Calculated properties

Q: What does a photodiode's simulation (drift-diffusion, with HSE06's gap and carriers and r2SCAN's spectrum) give for monoclinic In7Sb3Te6 [C2, No. 5] (wavelength: 850, thickness: 800, diameter: 10, bias: 2.8, gap: HSE06, bands: hse06)?
A: The QE (λ = 850 nm) is 94 % and the saturation current density J_sat is 20538.7 A/cm².